Crystal & Space group & System & Theory & Remark & Result \\
\hline
cadmium orthogermanate & Pbam & - & optPBE-vdW & - & reciprocal of the direction-averaged inverse hole effective mass 2.239 mₑ \\
Na2Ge4O9 & Pca2_1 & - & r²SCAN & - & reciprocal of the direction-averaged inverse hole effective mass 2.483 mₑ \\
Cs2BaCd2Te4 & C2/m & - & GGA-PBEsol & doubtful & reciprocal of the direction-averaged inverse hole effective mass 0.660 mₑ \\
CsIBr6 & C2/m & - & LAK & - & reciprocal of the direction-averaged inverse hole effective mass 0.597 mₑ \\
C28H22O2S4 & P2_1/c & - & HLE17 & - & reciprocal of the direction-averaged inverse hole effective mass 2.028 mₑ \\
Bi12HfO20 & I23 & +3.6% equibiaxial strain in (001) & r²SCAN & - & reciprocal of the direction-averaged inverse hole effective mass 1.397 mₑ; energy difference ΔE with respect to the unstrained lattice 15.52 meV atom⁻¹; average in-plane stress (tensile positive) 4.083 GPa \\
C5H10CdN4O4S2 & P2_12_12_1 & - & HSE06+D3(BJ) & doubtful & reciprocal of the direction-averaged inverse hole effective mass 6.019 mₑ \\
lanthanum yttrium oxide & P-6m2 & - & r²SCAN & - & reciprocal of the direction-averaged inverse hole effective mass 1.635 mₑ \\
KMgBiI6 & P312 & +0.5% equibiaxial strain in (0001) & r²SCAN+rVV10 & doubtful & reciprocal of the direction-averaged inverse hole effective mass 1.908 mₑ \\
β-Ga2Se3 & Cc & +1% uniaxial strain along [001] & GGA-PBEsol & - & reciprocal of the direction-averaged inverse hole effective mass 0.281 mₑ; energy difference ΔE with respect to the unstrained lattice 0.443 meV atom⁻¹; σ (uniaxial, tension positive) 0.691 GPa \\
fluorobenzoic acid & P2_1 & - & r²SCAN+rVV10 & doubtful & reciprocal of the direction-averaged inverse hole effective mass 3.281 mₑ \\
B7NP6 & I-4m2 & (001) biaxial strain, ε∥ = +3%, ε⊥ = 0 & GFN1-xTB (tight binding) & - & reciprocal of the direction-averaged inverse hole effective mass 0.291 mₑ; energy difference ΔE with respect to the unstrained lattice 24.85 meV atom⁻¹; average in-plane stress (tensile positive) 11.38 GPa \\
KAuCdS2 & P2/c & - & AM05 & - & reciprocal of the direction-averaged inverse hole effective mass 0.939 mₑ \\
Bi2WO6 & Aea2 & -3% biaxial strain in the (001) plane & GGA-PBEsol & - & reciprocal of the direction-averaged inverse hole effective mass 2.864 mₑ; energy difference ΔE with respect to the unstrained lattice 15.29 meV atom⁻¹; average in-plane stress (tensile positive) -6.185 GPa \\
AgAlSnTe4 & I-4 & - & MS2 & - & reciprocal of the direction-averaged inverse hole effective mass 0.259 mₑ \\
W2Se3Te & R3m & - & LDA & - & reciprocal of the direction-averaged inverse hole effective mass 0.989 mₑ \\